First-principles data

Q: What does PET-OMat-S (machine-learned potential) give for a neutral W vacancy in WMoSe2Te2 in P3m1 (24-atom cell, from the pure elements) (remark: doubtful: it includes the strain energy of another functional's geometry)?
A: The E_f is 2.56 eV.

Task: estimate the LDA result for the (001) surface of pyrite-type NiS2 in Pa-3 (5.5 Å film) (remark: doubtful).
Answer: N(E) within ~0.2 eV of E_F 0.474 states/eV per atom

Task: estimate the r²SCAN result for a (111)-oriented Th3Na surface in Pm-3m (5.7 Å thick film).
Answer: calculated band gap E_g 0.00 eV

Task: estimate the PBE+D3(BJ) result for SnNbS3Se in P3m1.
Answer: a-axis length 3.531 Å and lattice parameter c 11.84 Å

Q: What does PBE give for Zn2TeSe in P-4m2?
A: The maximum zone-centre vibrational frequency of the computational cell is 187.7 cm^-1.

Q: What does PBE give for Al at the Ge position (Al_Ge) (site 1 of 2) in ZrHfGe2O8 in I-4m2 (on 1 of 6 sublattice sites)?
A: The calculated widest band gap in the vicinity of the Fermi level is 4.344 eV and the calculated energy separation between the highest filled and lowest empty states is 0.000 eV.

Q: What does PBEsol give for the (100) surface of SnSi2 in I-4m2 (6.1 Å film, hydrogen-capped)?
A: The γ (relative to bulk and molecular H2) is 0.234 J/m^2.

Task: estimate the r²SCAN result for elpasolite CoNaRb2F6.
Answer: maximum local spin moment 3.210 μ_B

Q: What does PET-OMAD-S (machine-learned potential) give for a (010)-oriented Ta3CN2 surface in Amm2 (13.8 Å thick film)?
A: The surface energy σ is 3.19 J/m^2.

Task: estimate the PET-OMat-S (machine-learned potential) result for Al3GaSb2As2 in Amm2.
Answer: bulk elastic modulus 55 GPa

Q: What does MEAM (force field) give for the (110) surface of cobalt metal (Co) in Fm-3m (11.0 Å thick film)?
A: The surface energy σ is 2.25 J/m^2.
Measurements on Co (Fm-3m) find a mean surface energy of 2.282 J/m² (high temperature, near melting point).

Task: estimate the LDA result for a (110)-oriented HfSnO4 surface in I4_1md (7.3 Å thick film).
Answer: E_vac − E_CBM 5.77 eV

Q: What does PBEsol give for N at the C position (N_C) (site 4 of 5) in TiSi4C5 in R3m (6.67% N-doped)?
A: The a-axis length is 3.093 Å, the lattice parameter c is 38.98 Å, the mean distance between the dopant and its 4 nearest neighbours is 1.940 Å and the relative change in volume per atom is -0.623 %.

Q: What does LDA give for a (110)-oriented cubic lutetium dihydride surface (8.8 Å thick film) (remark: doubtful: it includes the strain energy of another functional's geometry)?
A: The surface energy σ is 1.54 J/m^2.

Q: What does SCAN give for a sheet of molybdic oxide-II in P2_1/m (1L)?
A: The E_vac − E_CBM is 6.96 eV.
Experiment gives MoO3 (Pnma) an electron affinity of 6.4 eV.

Task: estimate the PBEsol result for Co9Nb2Ti in Cmmm.
Answer: net magnetic moment μ 0.00 Bohr magnetons per atom

Q: What does PBE give for the (001) surface of α-MoSi2 in I4/mmm (7.8 Å film)?
A: The N(E) within ~0.2 eV of E_F is 0.467 states/eV per atom.

Task: estimate the PBE result for Ge substituting for Sb (site 2 of 2) in Ga3AsSb2 in P3m1 (12.5% Ge).
Answer: N(E) within ~0.4 eV of E_F 0.139 states/eV per atom

Task: estimate the PBE+D3 result for the (10-10) surface of SiC in P63/mmc (7.4 Å film).
Answer: N(E) within ~0.2 eV of E_F 0.425 states/eV per atom

Task: estimate the HSE06@PBE result for a sheet of Ag2ReCl6 in R-3 (1L).
Answer: net magnetic moment μ 0.33 Bohr magnetons per atom

Q: What does PBEsol give for Mn at the Cr position (Mn_Cr) in CrMo2WN4 in P-3m1 (on 1 of 4 sublattice sites) (remark: doubtful)?
A: The N(E) within ~0.4 eV of E_F is 0.517 states/eV per atom.

Q: What does PBE give for Si substituting for P (site 3 of 5) in GaB4P5 in Cm (1 in 15)?
A: The a-axis length is 11.15 Å, the b-axis lattice constant is 3.289 Å, the lattice parameter c is 8.260 Å, the mean distance between the dopant and its 4 nearest neighbours is 2.064 Å and the relative change in volume per atom is 0.086 %.

Task: estimate the LDA result for the (100) surface of D023 ZrAl3 in I4/mmm (10.0 Å film) (remark: doubtful: it includes the strain energy of another functional's geometry).
Answer: surface energy σ 1.96 J/m^2

Q: What does PBEsol give for Ba3Au2 in R-3?
A: The a-axis length is 9.948 Å and the lattice parameter c is 18.85 Å.

Task: estimate the r²SCAN result for Mn at the Ti position (Mn_Ti) in Al9NbTi2 in C2/m (on 1 of 6 sublattice sites).
Answer: N(E) within ~0.4 eV of E_F 0.326 states/eV per atom, spin polarization P close to the Fermi level 0.53 %, M_tot per cell 2.648 μ_B and maximum local spin moment 3.085 μ_B

Q: What does PBEsol give for a (11-20)-oriented Ga2AlAs3 surface in P3m1 (8.0 Å thick film)?
A: The surface energy σ is 0.72 J/m^2.

Task: estimate the SCAN result for B2 ScRh in Pm-3m.
Answer: calculated band gap E_g 0.00 eV
Experiment gives it a band gap of 0 eV (CsCl type, a metal, no gap).

Q: What does PBE give for a neutral Cu vacancy in Ti2CuAl in Pmmm (32-atom cell)?
A: The N(E) within ~0.4 eV of E_F is 1.040 states/eV per atom.

Q: What does RPBE give for Zr substituting for K in KBi2 in I41/amd (under +3.6% of biaxial strain in the (001) plane, 1 in 8) (remark: doubtful: it includes the strain energy of another functional's geometry)?
A: The energy of substitution is 2.96 eV.

Task: estimate the PBE result for Ga4Te5S in P1.
Answer: calculated band gap E_g 0.54 eV

Q: What does vdW-DF give for a (001) film of iridium (Ir) (approx. thickness 10 Å, Ru instead of the outermost Ir)?
A: The work function is 4.78 eV.

Q: What does PBEsol give for Nb2TaNa3O9 in Amm2?
A: The average electron effective mass is 0.45 m_e.